## AlCl₃ on Al/Rh-terminated RhAl(110)
rev-vdW-DF2 results
shortest interfacial Al–Rh bond, adsorbate Al to surface Rh: 2.44 angstrom
shortest bond from adsorbate Al to surface Al: 2.96 angstrom
shortest interfacial Cl–Rh bond, adsorbate Cl to surface Rh: 2.56 angstrom
shortest interfacial Cl–Al bond, adsorbate Cl to surface Al: 2.46 angstrom
longest Al–Cl bond in the adsorbed species: 2.31 angstrom

## Zn-Nb codoped zincblende GaN with 4.17% and 2.08% of the cations replaced, respectively, zero pressure, one Ga₄₅Zn₂NbN₄₈ SQS
DFT (PBEsol) results
remark: not checked against measurements
energy relative to the wurtzite-type (B4) structure: 20.4 meV per formula unit

## non-crystalline Ga-Zn oxide of metal composition Ga:Zn = 1:2, Zn atom (bonded to 4 O; 3.54 Å from the defect) at interstitial H (charge +1; as a hydroxyl; nearest metals Zn at 2.3 Å, Ga at 2.4 Å, Ga at 2.8 Å, Zn at 3.0 Å and Zn at 3.1 Å)
LAK on r²SCAN geometries results
remark: such values missed their lab check; a learned potential made the glass; includes a lasting rearrangement of the glass
⁶⁷Zn quadrupolar coupling constant C_Q: -4.9 MHz

## bulk SnF4 (I4/mmm), etch reaction SnF4(s) + CH4(g) → SnF3(CH3)(g) + HF(g)
rev-vdW-DF2//r²SCAN+rVV10 results
remark: only r2SCAN+rVV10 has a lab check's verdict
energy of the overall reaction per atom removed: 1.68 eV

## amorphous HfO2 with 6.7 OH per nm², C atom (bonded to 3 F and C) of intact adsorbed CF3COOH, coverage 0.84 per nm²
PBEsol ΔSCF on r²SCAN+rVV10 geometries results
remark: not checked against measurements; one small patch, and a learned potential made the glass; at best metastable, as a reacted form is lower; a bond of the surface opens
C 1s binding energy shift relative to C bonded to 3 F and C in gas-phase CF₃COOH: -2.49 eV

## an isolated pair of neutral Be and Os atoms, lowest electronic state found
scalar-relativistic r²SCAN results
energy gap between the two lowest electronic configurations found at 1.6 Å: 0.73 eV
energy gap between the two lowest electronic configurations found at 1.8 Å: 0.26 eV

## aqueous Ti-O scission with HCl as the etching species (TiF₃-OTi(OH)₃ cluster for TiO₂), 3 additional explicit water molecules, 1 M preassociated etchant, incoming ligand binds to the metal first
ωB97M-V/SMD//B3LYP-D4 results
remark: this method missed its lab check; includes the metal's uptake of water; the metal may hold too few waters; forms with a further bridge, which can be much lower, were left out
Gibbs energy change ΔG for forming the prereaction complex from the separated reactants at 25 °C: -20.3 kJ/mol
ΔG of TS1 for Ti-Cl bond formation at 25 °C with respect to the separate reactants: -10.4 kJ/mol
Gibbs free energy of the first intermediate (bond intact, new non-water ligand on the metal) relative to the separated reactants at 25 °C: -34.3 kJ/mol
Gibbs free energy of the second transition state (H transfer) relative to the separated reactants at 25 °C: -9.3 kJ/mol
second-intermediate free energy referenced to the free reactants (bond not yet broken, entering group other than water bonded to the metal, 25 °C): -22.8 kJ/mol
ΔG(separated reactants → Ti-O cleavage TS3) at 25 °C: 23.1 kJ/mol

## CH₃NC(CH₃)O(a) → CH₃C(O)NCH₂(a) + H(a) on the Ni(111) facet
rev-vdW-DF2 results
remark: not checked against measurements
ΔE_rxn (species adsorbed separately): -0.05 eV

## rearranged form of fluorinated β-Ga2O3(010), with terminal F and bridging F, recoil ejection of F from the surface, F recoil perpendicular to and away from the surface, outermost site, 1 F–Ga surface bond, cell area 1.37 nm², 0 K
RPBE on r²SCAN geometries results
remark: not checked against measurements
single-point removal energy of neutral F with no geometry optimization: 4.95 eV

## interfacial In in the Mo(110)/Al₂O₃(0001) coincidence interface (alpha polymorph of Al₂O₃, Al-terminated), 0.77 nm² of interface per solute atom, surface cell ratio 11:4, relative rotation 7.1°, residual Al₂O₃ strain 2.4% / -3.9%
RPBE results
remark: the same calculation in r2SCAN missed its lab check; an idealized interface, with no sites tried inside the Al2O3; the cell's two interfaces act on each other across the thin layer
Rice-Wang strengthening energy per solute atom (positive = strengthening, negative = embrittling), solute remaining on the Mo surface: -1.67 eV

## Al/F co-substituted rutile TiO₂ (1 Ti-site Al and 1 O-site F per 8 f.u.), monodomain (001) epilayer, -2% biaxial strain, most stable arrangement identified, sp. gr. Cm, ideal rutile crystal axes a ≤ b, constant-strain conditions at 0 K
r²SCAN+rVV10 with PBEsol's Born charges and ε∞ results
remark: this method missed its lab check; undoped rutile TiO2 comes out much too soft
lowest eigenvalue of ε(0): 62.8
middle eigenvalue of the static dielectric tensor: 88.1
static dielectric constant ε_s (largest principal component): 108

## dissociation of adsorbed N₂H₄ into 2 adsorbed NH₂ on Rh(111) at an acac precoverage of 1.3 nm⁻², 1.57 nm² cell, acac: acetylacetonate
r²SCAN+rVV10//rev-vdW-DF2 results
remark: the same calculation in rev-vdW-DF2 missed its lab check on clean surfaces' barriers; the slab's lower magnetic state isn't used; the clean surface's cell may differ in width
transition-state energy relative to that on the clean surface, both referenced to the gas phase: -0.13 eV

## non-crystalline In-Zn oxide of metal composition In:Zn = 1:3, O atom (neighbours Zn at 1.92 Å (which has 3 O), Zn at 2.05 Å (4 O), Zn at 2.06 Å (4 O), In at 2.18 Å (5 O); 2.78 Å from the defect) at an O vacancy (charge +2; the missing O was bonded to 4 Zn; nearest metals Zn at 2.4 Å, Zn at 2.5 Å, Zn at 2.5 Å, Zn at 2.6 Å and Zn at 2.8 Å)
LAK with a full core hole on r²SCAN geometries results
remark: such values missed their lab check; a learned potential made the glass
shift in the O K-edge absorption threshold with respect to the same atom without the defect: 0.09 eV
centre-of-gravity shift of the O K-edge absorption spectrum with respect to the same atom in the defect-free cell: -0.15 eV

## NiSi2 (Fm-3m), W on Ni's site
RPBE results
remark: not checked against measurements
principal value of the isotropic elastic dipole tensor, P (positive = expansive): 6.8 eV

## amorphous InGaZnO₄, H atom (neighbours Ga at 1.60 Å (which has 3 O), Ga at 2.12 Å (4 O); nearest O at 2.47 and 2.63 Å) at an O vacancy holding one H (charge -1; as H on metal; the missing O was bonded to 2 In and 1 Ga; nearest metals Ga at 2.1 Å, Ga at 2.3 Å, In at 2.6 Å, In at 2.8 Å and In at 3.5 Å)
HSE06 on r²SCAN geometries results
remark: such values missed their lab check, which had only other elements; a learned potential made the glass; it may ionize in a larger cell; metals trap two of the electrons, and in HSE06 such forms are almost never as stable as charge +1
²H quadrupole coupling constant C_Q: 0.075 MHz
EFG asymmetry parameter η: 0.09

## polar o-HfO₂ with 3.12% of the cations replaced by Sr and 1.56% of the O sites left vacant as compensation, (111) film, -3% biaxial strain, Hf₃₁SrO₆₃ SQS cell, homogeneous polarization switching with polar and spacer layers interchanged
DFT-LDA results
remark: the same calculation in r2SCAN+rVV10 missed its lab check; real films switch at far lower fields
theoretical intrinsic coercivity from the steepest slope of the polarization-reversal path, forward: 10.8 MV/cm
intrinsic coercive field for backward switching, from the steepest slope of the energy path: 10.4 MV/cm